First-principles data

hybrid DFT (HSE06) run on monoclinic zirconium oxide, Pb at the Zr position (PbZr), charge +1, spin 1/2, about C1 symmetry, nucleus: Zr with 7 O at 2.08 to 2.23 Å, 2.08 Å from the atom with the most spin (remark: the isotropic part is numerically unsure by about 3 MHz; the isotropic part lacks core polarization) finished: isotropic ⁹¹Zr hyperfine coupling a = 12.1 MHz
r²SCAN + Landauer transport run on Co at the Σ3 (111)[1-10] symmetric tilt grain boundary (coherent twin) in fcc Rh, substituting for Rh, 1.33 solute atoms per nm² (remark: this method missed its lab check on pure metals' clean boundaries; what a magnetic solute adds depends strongly on the functional; may not be converged) finished: specific resistance of one spin channel alone (spin up) = 0.282 fΩ m², specific resistance of one spin channel alone (spin down) = 0.228 fΩ m²
HSE06 + one-dimensional multiphonon theory run on HfSiO4 in I41/amd, vanadium (V, which isn't a vacancy) on Hf's site, net spin 1 μB at charge 0 and 2 μB at charge -1 (remark: the carrier changes its orbital on the way; from an extrapolated curve; other routes probably dominate; depends on where the coupling is taken; such values missed their lab check badly, and real capture can be far faster) finished: direct multiphonon capture cross-section at 300 K (hole capture at charge -1) = 1.2e-21 cm², direct multiphonon capture cross-section at 150 K (hole capture at charge -1) = 3.8e-22 cm², direct multiphonon capture cross-section at 450 K (hole capture at charge -1) = 5.3e-21 cm², direct multiphonon capture coefficient at 300 K (hole capture at charge -1) = 7.5e-15 cm³/s, activation energy of the capture cross-section near 300 K (hole capture at charge -1) = 0.08 eV
LC-ωPBE run on unsaturated bond on a Si atom bonded to three O atoms, close to the interface of SiO₂ on Si₀.₇₅Ge₀.₂₅(001) strained to match Si, 3.6 Å into the amorphous SiO2 from interface 2, total charge 0, reaction: Si• + NH3 → Si-NH2 + H (remark: one path at one site in one model; the bonds that change differ from those named; the products have a lower arrangement; not checked against measurements) finished: energy of the final state relative to the neutral dangling bond alone and NH3 in the gas = -0.12 eV
r²SCAN on r²SCAN+rVV10 geometries run on AlN(10-10), with one F on each top Al and one H on each top N, intact adsorbed MoO2Cl2, coverage 1.08 per nm² finished: shift of the vacuum level by the adsorbate (relative to the adsorbate-free surface) = 0.74 eV
hybrid DFT (HSE06) run on wurtzite gallium(III) nitride, Cr at the Ga position (CrGa), charge -1, spin 2, about C3v symmetry, nucleus: Ga with 4 N at 1.91 to 1.96 Å, 3.19 Å from the atom with the most spin, mean of 3 alike (remark: the isotropic part lacks core polarization) finished: isotropic ⁶⁹Ga hyperfine coupling a = 7.09 MHz, axial ⁶⁹Ga hyperfine coupling b (A∥ = a + 2b) = 0.62 MHz
PBE0-D3(BJ)/SMD//B3LYP-D4 run on Ge–Ge bond scission by HF₂⁻ in water for the germanium model cluster GeH₂(GeH₃)–GeH₃, 6 further explicit waters, etchant at 1 mol/L, direct path with no adduct (remark: this method missed its lab check) finished: Gibbs energy of the reactant complex relative to the separated reactants (25 °C) = 26.3 kJ/mol, Gibbs energy of the intermediate relative to the separated reactants (with the bond broken and a new group on the center, 25 °C) = 147.9 kJ/mol, Gibbs energy of the second transition state relative to the separated reactants (H transfer, 25 °C) = 152.2 kJ/mol, Gibbs energy of the product complex relative to the separated reactants (25 °C) = 53.2 kJ/mol
r²SCAN+rVV10 run on an antiparallel bilayer of CdI2-type ZnI2 in AbC AcB stacking, sites lettered from the bottom, anions in capitals finished: interlayer spacing between the facing atomic planes = 3.583 Å, interlayer breathing mode of rigid layers = 23.3 cm-1